DFT results

fluorinated α-Al2O3(0001), with 10.2 F per nm², ligand transfer F* + In(CH3)3 → CH3* + InF(CH3)2, which hands CH3 to a top Al atom (originally bonded to 2 O and 2 F), 1.37 nm² cell | r2SCAN+rVV10 (remark: the starting site has a lower form) | length of the C–Al bond formed in the reaction, in the product geometry 1.91 angstrom